Computed values

According to one-shot HSE06 on r2SCAN+rVV10 orbitals and geometries, a polar o-phase (Pca21) Hf0.5Zr0.5O2 (111) film with 5 layers of metal ions and vacuum on both sides (polar axis c, Hf and Zr in alternate planes, with 1 × (O replaced by 2 Cl) on each face per 45 Å² cell) (remark: not checked against measurements; includes the effect of the field from its faces' net charge; it may have no barrier to the lower form; only metastable) has a slab excess energy over the bulk crystal and isolated HCl and H2O at 0 K, divided by the combined area of both faces of 0.727 J/m^2, an energy above the monoclinic bulk (space group P21/c), with HCl and H2O referenced to the free molecules at 0 K of 272.1 meV per cation and a ΔE_rxn per O exchanged for 2 Cl (clean-slab reference, HCl consumed, H2O formed, negative if favored) of -1.610 eV.
According to HSE06-D3(BJ)//r2SCAN+rVV10, the reaction OH* + H2 → H* + H2O on a-WO3 surface (4.1 OH nm⁻²) representing the native oxide of tungsten (1.46 nm² cell) (remark: not checked against measurements; one patch of a glass that a learned potential made) has a net reaction energy with reactants and products at infinite separation of 0.98 eV.
At the r2SCAN level, a random bcc W0.917Ru0.083 alloy shows a unit-cell edge length a of 3.158 angstrom, a Ru-Ru bond length (average) of 2.950 angstrom, an average Ru-W nearest-neighbor distance of 2.743 angstrom and a W-W bond length (average) of 2.733 angstrom.
According to r2SCAN+rVV10, NEtMe2 adsorbed on hydroxylated α-Al2O3(0001), with 15.3 bridging OH per nm² (coverage 0.73 per nm², intact) has a total Bader charge summed over the adsorbate atoms, net of nuclear charge of 0.03 e and an adsorption-induced vacuum level shift of -0.16 eV.
According to TASK on r2SCAN geometries, In-doped Si3Ge (P-4m2, 2.08% of Si sites substituted, 7.5×10²⁰ cm⁻³) (ordered alloy, periodic array of neutral dopants, site beside 2 Si and 2 Ge, at the undoped r2SCAN lattice, site symmetry mm2, no spin-orbit coupling) (remark: the same calculation in HSE06 missed its lab check; another form is close in energy, and other methods may prefer it) has a free-hole optical mass m_opt of 0.331 m_0 and a ħω_p of 1.77 eV.
According to HSE06, a Ta_Zn center in sphalerite ZnTe (remark: a charge may not be stable) has a most positive thermodynamically stable charge state of 2 e.
According to B2GP-PLYP-D3(BJ)//ωB97X-D3(BJ), the dissociation of V(SiH3)Cl3 into V(SiH3)Cl2 and Cl in the gas phase (remark: not checked against measurements; spin-contaminated) has a ΔE_diss(0 K) of 3.42 eV.
According to r2SCAN+rVV10, one HCl molecule on free-standing monolayer h-BN with a triangular nine-atom hole (six B and three N) whose 9 rim atoms each carry one H (remark: r2SCAN+rVV10 missed its lab check on the few such cases measured; the molecule can also react with the sheet) has a ΔE_ads in the physisorption well (negative when bound) of -0.470 eV.
According to r2SCAN+rVV10, the reaction MoOF4 → MoOF3* + F* at a full inhibitor layer of acetic acid (bound by AcOH + OH* → C2H3O2* + H2O; 3.4 per nm²) on amorphous SiO2 with 4.1 OH per 100 Å² of surface (1.45 nm² cell) (remark: not checked against measurements; one patch of a glass that a learned potential made; the slab has a lower form) has a transition-state energy referenced to the reactants at infinite separation of 0.46 eV, a barrier height measured from the adsorbed state of 1.59 eV, a ΔETS, inhibited minus uninhibited surface, each at its best site of 0.70 eV and a final-state energy with products adsorbed, relative to reactants at infinite separation of 0.38 eV.
According to ωB97X-D3(BJ), gaseous TaO(NH2)3⁺ (doublet, cation of: triamidooxotantalum) has a ZPE correction of 2.147 eV.
According to r2SCAN+rVV10, a shorted capacitor of tetragonal (P4mm) BaTiO3 (001) between SrO-ended SrRuO3(001) electrodes (17 cation planes thick, ending in TiO2, cubic perovskite SrRuO3 strained to fit the film, abrupt single-domain model, at the interface that the polarization points toward) (remark: not checked against measurements) has a surface density of contacts between the film's Ti and the electrode's O of 6.4 per nm², a shortest Ti(film)–O(electrode) distance of 1.84 angstrom, a mean contact distance d(Ti_film–O_electrode) of 1.84 angstrom, a surface density of contacts between the film's O and the electrode's Sr of 25.4 per nm², a shortest O(film)–Sr(electrode) distance of 2.79 angstrom and a mean contact distance d(O_film–Sr_electrode) of 2.79 angstrom.
According to optB88-vdW//r2SCAN+rVV10, the reaction Mo(CO)6 → Mo(CO)5* + CO* at a full inhibitor layer of benzotriazole (bound by benzotriazole → C6H5N3*; 2.0 per nm²) on bare W(110) (1.48 nm² cell) (remark: not checked against measurements; from a constrained structure, not a true saddle) has a transition-state energy referenced to the reactants at infinite separation of -0.93 eV and a ΔETS, inhibited minus uninhibited surface, each at its best site of 3.57 eV.
At the PBEsol + Boltzmann transport level, ZrNi2Si2 in I4/mmm (remark: the same calculation in r2SCAN missed its lab check) shows an a-axis phonon-limited resistivity at 373 K of 19.9 uOhm cm, a phonon-limited electrical resistivity along c at 373 K of 11.1 uOhm cm and an average electrical resistivity over crystal directions at 373 K, phonon scattering only of 15.8 uOhm cm.
At the PBEsol level, a Cu_Ru center in hcp Ru in P63/mmc (remark: this method missed its lab check) shows a V_rel of -1.2 Å^3, a rate of change of formation energy with (001) in-plane biaxial tensile strain of 49 meV/% and a slope of defect formation energy vs. axial tensile strain, uniaxial stress in the [100] direction of 18 meV/%.
At the ωB97M-V//ωB97X-D3(BJ) level, the CF3⁺ + CF3CH2 + 2e⁻ fragmentation channel of gas-phase CF3CH2CF3 under electron impact (parent molecule: 1,1,1,3,3,3-hexafluoropropane) shows an Eth (thermochemical, 0 K) of 13.15 eV.
At the r2SCAN+rVV10 on rescaled r2SCAN geometries level, O trapped at a vacancy of Al in PtAl2 in Fm-3m (O next to 3 Al, one Pt atom moved from its own site to a site of Al) (remark: not checked against measurements; a lower, broken-up form of the interstitial isn't counted) shows an interstitial O–vacancy binding energy without zero-point correction (positive = attractive) of 1.03 eV and an Eb(O–vacancy) for interstitial O (positive = bound, incl. r²SCAN ZPE) of 1.03 eV.
At the ωB97M-V with measured sublimation enthalpies and rev-vdW-DF2's formation energy of the solid level, the reaction 2 NiCp(NO)(g) + 2 SiHCl3(g) + H2(g) → Ni2Si(s) + SiCl4(g) + 2 CpH(g) + 2 NO(g) + 2 HCl(g) (remark: this method missed its lab check) shows a reaction enthalpy at 298 K of -1.25 eV.
At the PBEsol level, random substitution of vanadium by silicon in VSi2 in P6222 (5.8 per 100 lattice sites, or 17% of the V sites) shows a Fermi-level DOS per atom of 0.46 states/(eV atom).
At the transition-state theory on PBEsol with r2SCAN+rVV10's prefactor level, a single Cu adatom at a close-packed step of Cu(100) (remark: the same calculation in r2SCAN+rVV10 missed its lab check on barriers) shows a per-path rate constant for adatom hopping on the terrace at 25 °C of 100 s⁻¹, a per-path rate constant for adatom hopping on the terrace at 100 °C of 13000 s⁻¹, a per-path rate constant for adatom hopping on the terrace at 250 °C of 3.5e+06 s⁻¹ and a per-path rate constant for adatom hopping on the terrace at 400 °C of 7.6e+07 s⁻¹.
At the ωB97M-V/SMD//B3LYP-D4 with no outer waters level, the [WO2Cl2(H2O)2] species in an aqueous medium (distorted octahedral, singlet) shows a HOMO energy level (E_HOMO) of -10.863 eV, a LUMO energy (may be a diffuse state) of -0.390 eV, a continuum solvation energy of -128.9 kJ mol⁻¹ and an electric dipole moment of 12.35 D.
At the HSE06 level, F-doped amorphous In-Ga-O (one F_O, In:Ga = 3:1) (mean over 4 sites with 3 In + 1 Ga around the replaced O) (remark: a learned potential made the glass; not checked against measurements; some sites trap no further electrons; some of its traps are shallow in r2SCAN, and may ionise in a larger cell) shows a charge-state transition level (+/−) under the CBM of -1.31 eV.
According to rev-vdW-DF2, PH3 on unpassivated NiAl(110) (coverage 1.08 per nm², intact) (remark: the same calculation in r2SCAN+rVV10 missed its lab check) has a ΔE_ads (negative means binding) of -0.92 eV.
According to LAK on r2SCAN geometries, an In atom (bonded to 5 O at 2.05 to 2.41 Å) in low-density a-InGaZnO4 model with ρ = 4.75 g·cm⁻³ (defect-free, quenched sample 6) (remark: such values missed their lab check, which had only other elements; a learned potential made the glass; the sign means little, as η is near 1) has a ¹¹⁵In NMR quadrupolar coupling parameter C_Q of -254 MHz.
According to r2SCAN+rVV10, the etch step CF4(g) → CF2 (on 1 N) + 2 F (each on 1 Si) (CF4 breaking its C-F bond) on adsorbate-free β-Si3N4(0001) (1.50 nm² cell) (remark: the surface is metastable, as it has a lower form) has a Bader charge of the reacting Si at the TS of 3.05 e, a Bader charge of the reacting N at the TS of -2.26 e, a Bader charge of the reacting C at the TS of 2.38 e and a Bader charge of the reacting F at the TS of -0.85 e.
According to a collision-limit estimate on CCSD(T)//PBE0-D3(BJ), the gas-phase reaction Zr(SiH3)4 → Zr(SiH3)3 + SiH3 (remark: not checked against measurements) has an upper-limit estimate of log10(k∞ / s⁻¹) at T = 200 °C of -7.5, an upper-limit estimate of log10(k∞ / s⁻¹) at T = 300 °C of -3.1 and an upper-limit estimate of log10(k∞ / s⁻¹) at T = 400 °C of 0.0.
According to r2SCAN, 4H-SiC (space group P6₃mc) in which Sb replaces 2.78% of the C atoms (1.3×10²¹ cm⁻³) (periodic array of neutral dopants, site beside 4 Si (hexagonal), at the undoped r2SCAN lattice, site symmetry 3m) (remark: not checked against measurements; another form is close in energy, and other methods may prefer it) has a spin-orbit correction to the Fermi energy measured from the conduction band minimum of the undoped host with rigid bands at the same electron density of 0.000 eV.
At the ωB97M-V//ωB97X-D3(BJ) level, the gas-phase dissociative ionization e⁻ + FeCpEt(CO) → FeCp(CO)⁺ + C2H5 + 2 e⁻ (remark: not checked against measurements; a ground state's spin is unsure) shows an Eth (thermochemical, 0 K) of 8.63 eV.
According to rev-vdW-DF2 on r2SCAN+rVV10 geometries, Ti adatom on free-standing graphene with a divacancy having 4 edge C atoms substituted by O (remark: not checked against measurements; leaving the opening costs more) has a ΔE‡ for passage through the sheet, relative to the landing site of 0.38 eV.
At the transition-state theory on RPBE with r2SCAN+rVV10's prefactor level, a lone Mo adatom on an Al-doped Mo(110) surface (1/4 of top-layer sites substituted) (remark: not checked against measurements; the added element's arrangement is assumed) shows a hopping rate per path in the easiest direction at 25 °C of 2.1e-09 s⁻¹, a hopping rate per path in the easiest direction at 100 °C of 3.8e-05 s⁻¹, a hopping rate per path in the easiest direction at 250 °C of 2.7 s⁻¹ and a hopping rate per path in the easiest direction at 400 °C of 1300 s⁻¹.
At the DD-RSH-CAM level, a Cr_Ge center in alpha-Ge (remark: a charge may not be stable; a further charge may be stable; this method missed its lab check) shows a lowest value of q among the stable charge states of -2 e.
At the BEEF-vdW on rescaled rev-vdW-DF2 geometries level, stepped Ir(211) with one Ir atom at a depth of 2.2 Å replaced by Ge (remark: the same calculation in rev-vdW-DF2 missed its lab check on pure metals) shows a substitution energy E_sub (Ge on the Ir site, elemental solid reference states) of 0.09 eV and an E_seg (vs. equivalent site 4.6 Å deep, negative when this site is preferred) of -0.47 eV.
According to PW6B95-D3(BJ)//ωB97X-D3(BJ), the gas-phase ligand exchange Pt(CH3)2(cod) + BH3 → PtH(CH3)(cod) + BH2CH3 (cod: 1,5-cyclooctadiene) (remark: not checked against measurements) has a ΔH of reaction at 298 K of -52.7 kJ mol⁻¹.